Computed values

| Compound | Theory | r(Rh···H) of the scissile bond in the transition structure [Å] | ν‡ (magnitude of the imaginary frequency, fixed slab) [cm^-1] | q_Bader(ads) at the TS [e] | ΔZPE‡ (forward) [eV] |
|---|---|---|---|---|---|
| RhH(PF3)(ads) → Rh(PF3)(ads) + H(ads) on RhAl(110) with mixed Al/Rh termination | rev-vdW-DF2 | 2.58 | 241 | -1.13 | -0.07 |
| *RhHF5 → *RhF5 + *H over Rh(111) | rev-vdW-DF2 | 2.28 | 370 | -1.41 | -0.02 |